Calculated properties

formula  case  theory  min. Hirshfeld spin pop. per terminal Cl on central Ge  highest Hirshfeld spin population of any monatomic Cl ligand on the central Ge atom
gaseous Ge(SiCl3)Cl3⁻  doublet, anion of: trichloro(trichlorosilyl)germane  ωB97X-D3(BJ)  0.07  0.20